amorphous InGaZnO4 generated with a cooling rate of 3 K/ps, O atom (bonded to 1 In, 1 Ga and 1 Zn; 2.87 Å from the defect) at an O vacancy (charge 0; the missing O was bonded to 2 In and 1 Zn; nearest metals Zn at 1.6 Å, In at 1.9 Å, In at 1.9 Å, Ga at 3.3 Å and Zn at 3.6 Å) by DFT-r2SCAN (remark: such values missed their lab check; a learned potential made the glass) -> ¹⁷O quadrupole coupling C_Q (eQV_zz/h) 4.38 MHz, asymmetry parameter η of the electric field gradient tensor 0.77